| Crystal | System | Method | Remark | Initial-state Ga 1s binding-energy shift (relative to its element's mean in the defect-free film) [eV] | Initial-state Ga 1s binding-energy shift (relative to the same atom without the defect) [eV] |
|---|---|---|---|---|---|
| amorphous InGaZnO4 (cooled at 270 K/ps) | Ga atom (bonded to 4 O; 2.28 Å from the defect) at interstitial H (charge -1; as H on metal; nearest metals Ga at 1.6 Å, Ga at 2.3 Å, In at 2.5 Å, Ga at 3.0 Å and Ga at 3.2 Å) | r2SCAN | not checked against measurements; a learned potential made the glass; usually not the lowest form at this charge; without the cell's charged background, about 0.2 eV higher per unit of positive charge; with the core hole its sign may differ | 0.41 | 0.10 |